Relaxed structures from a DFT study of C on Sb's site at the Ga core of the 90° Shockley partial in GaSb (F-43m)

They can include metastable forms and reference structures, such as a clean host or a free molecule. Learned potentials proposed many of the starting structures, and made any amorphous part.

The defect in the dipole's cell (CGa288Sb287, charge +1), relaxed in r2SCAN:
576
Lattice="21.2393 -21.3152 0.0118 23.7565 21.3152 -0.032 0 0 17.3492" pbc="T T T"
Sb 22.136 -18.208 0.019
Ga 24.612 -17.308 0.022
Sb 24.497 -14.653 0.016
Sb 16.976 -14.636 0.015
Ga 19.488 -13.753 0.017
Ga 26.963 -13.722 0.018
Sb 11.88 -11.094 0.026
Sb 19.447 -11.091 0.01
Sb 26.925 -11.081 -0.001
Ga 21.958 -10.212 0.005
Sb 21.988 -7.551 0
Ga 16.984 -6.663 -0.002
Ga 24.496 -6.661 -0.004
Ga 31.919 -6.701 0.011
Ga 9.34 -6.569 0.025
Sb 31.968 -4.05 0.01
Sb 24.613 -3.999 -0.008
Sb 9.28 -3.884 0.039
Ga 4.152 -3.102 0.028
Ga 15.509 0.706 0.018
Sb 38.355 3.064 0.007
Sb 15.296 3.286 0.026
Ga 17.874 4.031 0.012
Ga 25.366 4.016 -0.013
Ga 40.854 4.019 -0.005
Sb 10.675 6.646 -0.001
Sb 33.095 6.607 0.023
Sb 18.019 6.666 -0.01
Sb 25.495 6.673 -0.009
Ga 20.519 7.544 -0.011
Ga 35.628 7.524 -0.003
Ga 28.021 7.559 -0.001
Sb 20.554 10.194 -0.004
Sb 28.07 10.226 -0.002
Ga 15.606 11.045 0.02
Ga 23.045 11.098 -0.01
Ga 30.592 11.123 0.015
Sb 23.018 13.756 -0.01
Sb 30.584 13.801 0.003
Ga 18.055 14.571 -0.018
Ga 25.512 14.653 -0.009
Sb 25.412 17.311 -0.014
Ga 20.406 18.181 -0.014
Sb 3.795 -0.447 0.13
Ga 1.245 0.449 0.05
Sb 8.388 3.158 0.075
Ga 33.071 3.912 0.067
Sb 15.585 13.68 0.064
Ga 34.469 -3.261 0.186
Ga 8.746 0.502 0.162
Ga 10.885 4.007 0.362
Sb 34.989 -0.682 0.694
Sb 37.627 -0.656 1.92
Ga 11.913 1.35 1.916
Sb 30.625 -11.088 2.145
Ga 13.165 -6.566 2.118
Sb 13.224 -3.871 2.052
Ga 15.835 -3.104 2.131
Sb 31.104 -0.498 2.115
Sb 23.727 -0.45 2.139
Ga 18.816 0.447 2.148
Ga 26.279 0.461 2.084
Ga 42.519 0.472 2.146
Sb 26.622 3.107 2.143
C 11.823 3.334 2.06
Ga 21.607 3.997 2.147
Sb 14.254 6.623 2.149
Ga 9.433 7.609 2.112
Sb 18.399 -18.191 2.184
Ga 20.893 -17.295 2.19
Sb 20.757 -14.643 2.182
Sb 28.207 -14.625 2.159
Ga 15.658 -13.794 2.185
Ga 23.25 -13.759 2.179
Sb 15.65 -11.103 2.176
Sb 23.206 -11.104 2.17
Ga 33.124 -10.283 2.154
Ga 10.619 -10.165 2.198
Ga 18.178 -10.216 2.181
Ga 25.695 -10.207 2.17
Sb 33.115 -7.658 2.159
Sb 25.718 -7.555 2.164
Sb 10.63 -7.464 2.191
Sb 18.216 -7.542 2.183
Ga 20.745 -6.667 2.171
Ga 28.213 -6.679 2.156
Sb 5.46 -3.964 2.202
Sb 20.868 -4.003 2.173
Sb 28.305 -4.022 2.155
Ga 38.007 -3.272 2.167
Ga 30.799 -3.156 2.181
Ga 23.396 -3.1 2.158
Ga 7.963 -3.007 2.23
Sb 16.265 -0.459 2.225
Sb 4.595 3.095 2.184
Sb 19.089 3.095 2.15
Ga 36.937 3.86 2.169
Ga 7.022 4.047 2.15
Ga 13.758 3.981 2.151
Ga 29.198 3.97 2.154
Sb 29.289 6.645 2.159
Sb 36.885 6.57 2.16
Sb 21.741 6.65 2.155
Ga 16.761 7.475 2.163
Ga 31.836 7.506 2.205
Ga 24.246 7.558 2.157
Sb 16.81 10.129 2.179
Sb 24.296 10.218 2.16
Sb 31.864 10.203 2.181
Ga 19.291 11.047 2.163
Ga 26.804 11.117 2.163
Sb 19.275 13.704 2.165
Sb 26.789 13.78 2.162
Ga 21.75 14.618 2.159
Ga 29.299 14.688 2.171
Sb 21.65 17.276 2.151
Ga 24.119 18.186 2.152
Sb 23.781 20.847 2.169
Ga 35.589 -6.815 2.272
Ga 5.12 0.461 2.273
Sb 34.287 3.011 2.29
Sb 35.564 -4.185 2.374
Sb 7.729 -0.348 2.456
Ga 33.55 0.445 2.608
Ga 10.876 3.987 3.794
Sb 12.558 -0.266 3.991
Ga 12.003 -2.937 4.215
Ga 29.871 0.449 4.235
Ga 38.66 0.451 4.204
Sb 15.293 3.155 4.21
Sb 10.667 6.637 4.208
Sb 24.49 -14.659 4.346
Sb 16.973 -14.65 4.349
Ga 19.487 -13.766 4.348
Ga 26.967 -13.771 4.332
Sb 19.451 -11.104 4.343
Sb 26.911 -11.125 4.334
Ga 29.39 -10.252 4.321
Ga 14.393 -10.163 4.34
Ga 21.96 -10.221 4.338
Sb 21.993 -7.562 4.333
Sb 29.384 -7.621 4.328
Sb 14.41 -7.466 4.318
Ga 31.883 -6.848 4.328
Ga 24.496 -6.663 4.33
Ga 16.958 -6.617 4.346
Sb 31.884 -4.232 4.325
Sb 24.611 -4.006 4.322
Ga 19.617 -3.094 4.332
Ga 27.116 -3.111 4.319
Sb 27.383 -0.456 4.292
Sb 41.235 -0.466 4.251
Ga 1.261 0.455 4.336
Ga 22.497 0.453 4.321
Sb 22.832 3.101 4.312
Sb 38.324 3.096 4.323
Sb 8.341 3.231 4.262
Ga 17.824 3.994 4.28
Ga 25.369 4.004 4.31
Ga 40.85 4.005 4.313
Sb 18.004 6.636 4.327
Sb 25.5 6.667 4.319
Ga 20.501 7.527 4.32
Ga 35.628 7.507 4.339
Ga 13.099 7.588 4.309
Ga 28.027 7.56 4.322
Sb 13.115 10.21 4.327
Sb 20.546 10.177 4.324
Sb 28.08 10.234 4.326
Ga 23.035 11.088 4.327
Ga 30.605 11.142 4.34
Sb 23.008 13.744 4.328
Sb 30.614 13.832 4.335
Ga 18.052 14.59 4.342
Ga 25.499 14.64 4.327
Sb 25.388 17.295 4.323
Ga 20.413 18.196 4.315
Sb 22.139 -18.208 4.361
Ga 24.614 -17.307 4.366
Sb 11.88 -11.106 4.36
Ga 9.381 -6.505 4.369
Sb 39.22 -4.077 4.36
Sb 17.044 -3.94 4.357
Sb 9.377 -3.791 4.37
Ga 4.118 -3.117 4.36
Sb 3.775 -0.458 4.366
Sb 19.928 -0.442 4.374
Ga 15.069 0.524 4.383
Sb 30.427 3.065 4.352
Sb 33.088 6.595 4.406
Ga 15.611 11.021 4.355
Sb 15.603 13.649 4.399
Ga 34.293 -3.288 4.539
Ga 33.054 3.899 4.465
Ga 8.79 0.66 4.768
Sb 33.804 -0.694 5.065
Ga 11.029 0.703 5.875
Sb 11.77 3.224 6.245
Sb 31.151 -0.669 6.255
Sb 37.674 -0.505 6.438
Ga 42.503 0.455 6.427
Ga 9.447 7.519 6.402
Sb 18.369 -18.205 6.521
Ga 20.868 -17.312 6.526
Sb 20.748 -14.656 6.521
Sb 28.199 -14.627 6.512
Ga 23.244 -13.773 6.517
Ga 15.707 -13.744 6.519
Sb 15.675 -11.071 6.504
Sb 23.195 -11.117 6.511
Sb 30.644 -11.145 6.463
Ga 33.116 -10.261 6.507
Ga 10.619 -10.168 6.528
Ga 18.199 -10.201 6.508
Ga 25.684 -10.226 6.5
Sb 25.702 -7.576 6.5
Sb 33.11 -7.633 6.521
Sb 10.628 -7.469 6.532
Sb 18.231 -7.537 6.497
Ga 20.756 -6.662 6.497
Ga 28.194 -6.712 6.497
Ga 13.153 -6.525 6.489
Sb 28.256 -4.069 6.496
Sb 5.423 -4.007 6.521
Sb 20.877 -4.002 6.486
Sb 13.188 -3.816 6.472
Ga 30.745 -3.271 6.474
Ga 37.966 -3.172 6.509
Ga 23.403 -3.102 6.488
Ga 7.911 -3.046 6.532
Ga 15.79 -3.001 6.536
Sb 23.725 -0.452 6.48
Ga 18.636 0.457 6.545
Ga 26.241 0.474 6.473
Sb 4.663 3.117 6.493
Sb 19.05 3.097 6.457
Sb 26.596 3.118 6.489
Ga 14.261 3.999 6.471
Ga 21.58 3.986 6.466
Ga 29.153 4.005 6.488
Ga 37.046 3.989 6.531
Ga 7.135 4.056 6.472
Sb 21.735 6.645 6.486
Sb 14.311 6.652 6.464
Sb 29.27 6.669 6.501
Sb 36.952 6.658 6.507
Ga 16.792 7.524 6.502
Ga 24.243 7.543 6.486
Ga 31.811 7.545 6.541
Sb 16.836 10.165 6.523
Sb 24.29 10.203 6.492
Sb 31.854 10.227 6.518
Ga 19.319 11.056 6.496
Ga 26.797 11.093 6.495
Sb 19.299 13.702 6.496
Sb 26.77 13.755 6.495
Ga 21.762 14.641 6.495
Ga 29.275 14.649 6.499
Sb 21.66 17.3 6.49
Ga 24.132 18.205 6.493
Sb 23.814 20.868 6.476
Ga 35.597 -6.809 6.572
Sb 35.57 -4.176 6.644
Ga 4.846 0.455 6.583
Sb 34.521 3.063 6.637
Sb 7.317 -0.438 6.665
Sb 16.029 -0.341 6.693
Ga 35.244 0.491 6.945
Sb 11.042 -0.406 8.311
Ga 30.131 0.452 8.533
Ga 10.687 4.109 8.514
Ga 29.425 -10.233 8.633
Sb 14.433 -7.492 8.639
Sb 17.096 -3.983 8.646
Ga 11.704 -2.998 8.575
Sb 19.995 -0.458 8.629
Sb 27.544 -0.459 8.576
Sb 41.402 -0.464 8.639
Ga 38.914 0.435 8.559
Ga 22.51 0.46 8.629
Sb 22.817 3.107 8.642
Sb 30.459 3.094 8.63
Sb 10.644 6.727 8.608
Ga 13.129 7.563 8.632
Sb 13.125 10.187 8.648
Sb 22.156 -18.205 8.686
Ga 24.642 -17.312 8.673
Sb 24.501 -14.658 8.683
Sb 16.979 -14.636 8.694
Ga 19.493 -13.756 8.692
Ga 26.968 -13.731 8.672
Sb 11.878 -11.093 8.701
Sb 19.451 -11.094 8.682
Sb 26.93 -11.089 8.667
Ga 14.398 -10.178 8.669
Ga 21.961 -10.214 8.68
Sb 21.99 -7.552 8.672
Sb 29.434 -7.583 8.657
Ga 24.497 -6.661 8.669
Ga 31.921 -6.707 8.682
Ga 9.298 -6.619 8.702
Ga 16.978 -6.645 8.663
Sb 31.969 -4.055 8.684
Sb 39.214 -4.099 8.654
Sb 9.209 -3.955 8.709
Sb 24.612 -3.999 8.662
Ga 4.149 -3.1 8.705
Ga 19.647 -3.106 8.654
Ga 27.124 -3.103 8.662
Ga 1.237 0.45 8.728
Sb 8.282 3.108 8.662
Sb 38.36 3.064 8.686
Sb 15.501 3.234 8.659
Ga 33.066 3.911 8.742
Ga 25.35 4.011 8.652
Ga 40.86 4.018 8.677
Ga 17.975 4.061 8.655
Sb 33.092 6.606 8.698
Sb 18.055 6.691 8.665
Sb 25.485 6.667 8.662
Ga 28.01 7.548 8.671
Ga 35.626 7.524 8.672
Ga 20.54 7.567 8.66
Sb 20.57 10.212 8.669
Sb 28.055 10.211 8.672
Ga 15.608 11.05 8.691
Ga 23.057 11.109 8.663
Ga 30.574 11.097 8.69
Sb 15.586 13.685 8.736
Sb 23.023 13.765 8.664
Sb 30.551 13.767 8.677
Ga 18.058 14.576 8.656
Ga 25.514 14.657 8.666
Sb 25.411 17.315 8.664
Ga 20.411 18.184 8.662
Sb 3.777 -0.445 8.806
Ga 8.571 0.434 8.812
Ga 34.47 -3.264 8.859
Ga 14.916 0.679 8.987
Sb 34.989 -0.683 9.369
Ga 12.653 0.699 10.061
Sb 37.628 -0.656 10.595
Sb 13.223 -3.845 10.697
Ga 26.283 0.463 10.746
Sb 11.866 3.188 10.701
Sb 28.195 -14.624 10.834
Sb 15.646 -11.093 10.85
Sb 23.213 -11.108 10.844
Sb 30.629 -11.095 10.817
Ga 33.128 -10.285 10.826
Ga 18.178 -10.216 10.849
Ga 25.704 -10.213 10.843
Sb 33.116 -7.66 10.834
Sb 25.721 -7.56 10.837
Sb 18.215 -7.545 10.843
Ga 20.743 -6.666 10.839
Ga 28.22 -6.697 10.831
Ga 13.169 -6.537 10.781
Sb 20.867 -4.001 10.832
Sb 28.306 -4.033 10.829
Ga 38.008 -3.271 10.842
Ga 15.853 -3.051 10.798
Ga 23.395 -3.096 10.826
Sb 31.098 -0.499 10.787
Sb 16.421 -0.44 10.845
Sb 23.738 -0.446 10.786
Ga 18.907 0.452 10.835
Ga 42.532 0.474 10.831
Sb 19.136 3.105 10.824
Sb 26.609 3.111 10.815
Ga 36.936 3.86 10.844
Ga 21.632 4.005 10.827
Ga 29.187 3.971 10.828
Ga 7.044 4.056 10.801
Ga 14.274 4.168 10.782
Sb 29.285 6.645 10.833
Sb 36.884 6.572 10.834
Sb 21.754 6.659 10.83
Sb 14.35 6.772 10.83
Ga 9.414 7.599 10.772
Ga 16.844 7.57 10.835
Ga 24.253 7.565 10.833
Sb 24.3 10.223 10.836
Ga 19.331 11.093 10.838
Ga 26.806 11.118 10.839
Sb 19.295 13.738 10.841
Sb 26.788 13.781 10.839
Ga 21.769 14.64 10.836
Ga 29.295 14.685 10.849
Sb 21.662 17.293 10.83
Ga 24.132 18.2 10.833
Sb 18.419 -18.188 10.862
Ga 20.921 -17.296 10.867
Sb 20.767 -14.644 10.858
Ga 15.657 -13.786 10.859
Ga 23.262 -13.765 10.854
Ga 10.619 -10.16 10.873
Sb 10.633 -7.461 10.863
Ga 35.59 -6.814 10.946
Sb 5.458 -3.965 10.882
Ga 30.797 -3.159 10.854
Ga 7.963 -3.017 10.923
Sb 4.612 3.1 10.855
Ga 31.833 7.506 10.88
Sb 16.856 10.2 10.855
Sb 31.864 10.202 10.856
Sb 23.8 20.86 10.863
Sb 35.563 -4.184 11.049
Ga 5.091 0.46 10.962
Sb 34.283 3.011 10.964
Sb 7.678 -0.358 11.154
Ga 33.545 0.443 11.28
Sb 12.665 -0.337 12.593
Ga 12.074 -2.941 12.919
Sb 41.235 -0.463 12.928
Ga 29.866 0.448 12.907
Ga 38.659 0.452 12.879
Sb 15.428 3.117 12.918
Ga 10.662 4.135 12.948
Sb 10.655 6.753 12.928
Sb 22.171 -18.201 13.047
Sb 24.497 -14.66 13.03
Sb 16.974 -14.646 13.02
Ga 19.49 -13.764 13.021
Ga 26.972 -13.771 13.021
Sb 11.88 -11.102 13.035
Sb 19.451 -11.102 13.013
Sb 26.916 -11.127 13.013
Ga 29.404 -10.278 13.013
Ga 21.961 -10.221 13.01
Ga 14.389 -10.147 13.014
Sb 21.991 -7.561 13.003
Sb 29.389 -7.64 13.008
Sb 14.405 -7.446 12.992
Ga 31.883 -6.852 13.003
Ga 24.495 -6.662 13.001
Ga 16.964 -6.633 13.01
Ga 9.39 -6.494 13.04
Sb 31.881 -4.235 13
Sb 39.222 -4.071 13.036
Sb 17.063 -3.966 12.999
Sb 24.609 -4.004 12.992
Sb 9.419 -3.782 13.047
Ga 4.133 -3.108 13.046
Ga 19.635 -3.103 13.003
Ga 27.115 -3.112 12.989
Sb 20.052 -0.459 13.017
Sb 27.377 -0.455 12.962
Ga 1.286 0.461 13.039
Ga 15.164 0.46 12.96
Ga 22.58 0.458 12.997
Sb 22.839 3.111 13.004
Sb 30.422 3.066 13.024
Sb 38.328 3.098 12.994
Sb 8.215 3.223 13.016
Ga 17.912 3.998 12.982
Ga 25.372 4.011 12.995
Ga 40.855 4.008 12.983
Sb 18.029 6.647 13.002
Sb 25.505 6.674 12.997
Ga 20.519 7.538 12.997
Ga 35.627 7.51 13.014
Ga 13.128 7.61 12.999
Ga 28.031 7.566 12.999
Sb 13.119 10.229 13.008
Sb 20.56 10.189 13.001
Sb 28.084 10.239 13.003
Ga 15.619 11.036 13.032
Ga 23.046 11.097 13.005
Ga 30.609 11.148 13.015
Sb 23.017 13.754 13.005
Sb 30.623 13.838 13.009
Ga 18.057 14.597 13.019
Ga 25.508 14.649 13.006
Sb 25.401 17.305 13.003
Ga 20.415 18.201 12.992
Ga 24.657 -17.308 13.06
Sb 3.807 -0.446 13.088
Ga 33.05 3.899 13.138
Sb 33.087 6.597 13.081
Sb 15.606 13.661 13.077
Ga 34.29 -3.29 13.214
Ga 8.821 0.666 13.426
Sb 33.798 -0.695 13.738
Ga 11.119 0.781 14.43
Sb 31.145 -0.67 14.928
Ga 30.742 -3.272 15.148
Sb 37.668 -0.505 15.109
Ga 42.501 0.458 15.104
Ga 14.245 4.019 15.065
Sb 18.371 -18.202 15.192
Ga 20.871 -17.309 15.199
Sb 20.747 -14.653 15.197
Sb 28.203 -14.612 15.211
Ga 23.244 -13.77 15.196
Ga 15.705 -13.74 15.189
Sb 15.674 -11.067 15.174
Sb 23.194 -11.114 15.185
Sb 30.649 -11.148 15.182
Ga 33.118 -10.255 15.192
Ga 10.624 -10.161 15.205
Ga 18.2 -10.203 15.182
Ga 25.684 -10.224 15.176
Sb 25.7 -7.574 15.173
Sb 33.109 -7.629 15.2
Sb 10.639 -7.459 15.205
Sb 18.232 -7.54 15.171
Ga 20.758 -6.667 15.172
Ga 28.193 -6.713 15.169
Ga 13.162 -6.517 15.185
Sb 28.253 -4.069 15.168
Sb 5.454 -3.989 15.201
Sb 20.885 -4.008 15.162
Sb 13.199 -3.807 15.194
Ga 37.964 -3.171 15.183
Ga 15.823 -3.099 15.2
Ga 23.412 -3.103 15.165
Ga 7.956 -3.038 15.209
Sb 16.265 -0.454 15.166
Sb 23.748 -0.454 15.176
Ga 18.824 0.457 15.176
Ga 26.258 0.476 15.159
Sb 4.676 3.124 15.23
Sb 19.065 3.106 15.183
Sb 26.604 3.121 15.169
Sb 11.759 3.25 15.196
Ga 21.596 3.997 15.175
Ga 29.159 4.009 15.166
Ga 37.044 3.989 15.201
Sb 14.317 6.667 15.152
Sb 21.743 6.652 15.168
Sb 29.275 6.673 15.177
Sb 36.951 6.659 15.179
Ga 9.456 7.515 15.161
Ga 16.799 7.532 15.165
Ga 31.814 7.55 15.217
Ga 24.252 7.551 15.167
Sb 16.839 10.17 15.199
Sb 24.297 10.21 15.172
Sb 31.86 10.234 15.193
Ga 19.322 11.058 15.17
Ga 26.805 11.104 15.173
Sb 19.3 13.703 15.172
Sb 26.784 13.767 15.172
Ga 21.764 14.642 15.17
Ga 29.292 14.666 15.175
Sb 21.661 17.301 15.165
Ga 24.133 18.207 15.169
Sb 23.811 20.869 15.156
Ga 35.596 -6.806 15.252
Sb 35.568 -4.175 15.321
Ga 4.934 0.466 15.298
Sb 34.52 3.064 15.307
Ga 7.138 4.077 15.251
Sb 7.441 -0.417 15.393
Ga 35.239 0.49 15.617
Sb 11.401 -0.164 17.06
Ga 38.906 0.436 17.229
Ga 30.136 0.452 17.212
Ga 14.403 -10.187 17.348
Ga 29.416 -10.212 17.325
Sb 29.429 -7.567 17.337
Sb 14.438 -7.503 17.323
Sb 39.21 -4.103 17.328
Sb 17.114 -4 17.338
Ga 19.666 -3.119 17.337
Ga 27.124 -3.1 17.336
Ga 11.785 -2.865 17.333
Sb 20.01 -0.471 17.338
Sb 27.55 -0.458 17.262
Sb 41.39 -0.467 17.308
Ga 22.526 0.457 17.327
Sb 22.833 3.105 17.334
Sb 30.466 3.094 17.305
Ga 13.117 7.569 17.325
Sb 13.125 10.189 17.329
